## thermal atomic layer deposition of Mo5Si3 from MoO2Cl2 followed by SiH2I2 on the Si-terminated Mo5Si3(110) surface, doses: 10 Pa for 2 s then 100 Pa for 10 s, with 5 s purges
a mean-field microkinetic model on optB88-vdW//rev-vdW-DF2 (worse than guessing on published processes) results
remark: this model missed its lab check; some by-products' volatility is assumed; saturation is unsure, as dense layers rebuild the surface; no growth of Mo5Si3, with solid SiO2 favoured; that may be false, as this functional puts deposition too far uphill
net Mo GPC at 400 °C: 0.00 atoms/nm²
net Si GPC at 400 °C: 0.00 atoms/nm²

## thermal MoCl4–SiH3CH3 ALD cycle for MoSi2 on the Mo/Si-terminated (110) face of tetragonal MoSi2, doses: 10 Pa for 2 s then 100 Pa for 10 s, with 5 s purges
a mean-field microkinetic model on r2SCAN+rVV10//rev-vdW-DF2 (worse than guessing on published processes) results
remark: this model missed its lab check; saturation is unsure, as dense layers rebuild the surface; self-limited growth, with solid C favoured
net Mo GPC at 300 °C: 1.0 atoms/nm²
net Si GPC at 300 °C: 2.0 atoms/nm²